CaIrO3-type Al2O3 by r2SCAN -> theoretical Kane parameter E_p for the transition across the lowest direct bandgap 3.32 eV
NaIr3O9 (P-3m1) by r2SCAN -> max. atomic moment 0.60 μB, μ_0M_s 0.15 T, magnitude of the spin polarization at the Fermi level 12 %
RbPb2Cl5 (I4/mcm) by r2SCAN+rVV10 -> theoretical minimum vertical gap between the valence and conduction bands 4.31 eV [experiment: RbPb2Cl5 (monoclinic, P21/c): band gap = 4.83 eV]
ordered GeI1.5Br0.5 (R-3m) by HSE06 -> theoretical minimum vertical gap between the valence and conduction bands 2.47 eV
ZrBr2 (P6_3/mmc) by rev-vdW-DF2 -> theoretical E_gap 0.53 eV
ordered CsK0.5Na0.5Te (Cmcm) by HSE06 -> theoretical minimum vertical gap between the valence and conduction bands 2.54 eV
Cs3P11 (R32) by r2SCAN with independent particles and HSE06's gap -> ion-clamped dielectric constant within the independent-particle approximation (IPA) 5.18, polarization-dependent absorption edge shift 0.07 eV, maximum theoretical power conversion efficiency (PCE) of a solar absorber layer 500 nm thick 9.1 %, optical absorption coefficient α at 589 nm 0.00 per μm
NaCaTaSeS3 (Pnma) by r2SCAN+rVV10 -> total magnetic moment per atom 0.00 μB per atom